Simulation summary

Ga2TeSSe (Cc, monoclinic); PBEsol (remark: doubtful: the cell and its end members may not have kept one structure); excess enthalpy over a mechanical mixture of I41md Ga2S2Se and I41md Ga2Te2Se: -6.292 meV per atom